Calculated properties

With r2SCAN+rVV10, we obtain for the reaction SiH2Cl2(g) → SiHCl2* + H* (dissociative adsorption) at two neighbouring rebonded atoms at a step's foot (bare Si and bare Si) on clean stepped Si(001)-2×1 with rebonded SB steps (4.73 nm² simulation cell) (remark: the steps were kept buckled, though a level form with spins is lower in some methods) a zero-point energy correction to the activation energy from the adsorbed state of -0.04 eV, a zero-point vibrational energy (ZPVE) correction to the TS energy, relative to the separated reactants of -0.03 eV and a zero-point correction to E_ads before reaction of 0.01 eV.
With r2SCAN+rVV10, we obtain for the reaction BCl3 → BCl2* + Cl* (dissociative adsorption) on adsorbate-free α-quartz SiO2(0001) slab capped by siloxane linkages (computational cell spanning 1.44 nm^2) a zero-point energy correction to the activation barrier from the adsorbed state of 0.00 eV, a ZPE contribution to the barrier height measured from the separated reactants of 0.01 eV and a zero-point correction to the adsorption energy of the unreacted molecule of 0.01 eV.
Calculations on the reaction H* + H* → H2(g) (recombinative desorption) at facing atoms of two dimer rows (Ge-H and Ge-H) on Si(001)-(2×1) with no spectator adsorbates around the reaction site (2.36 nm² simulation cell) with r2SCAN+rVV10 (remark: a bare dimer is flat rather than buckled in some state) yield a ZPVE correction to the activation barrier of -0.15 eV.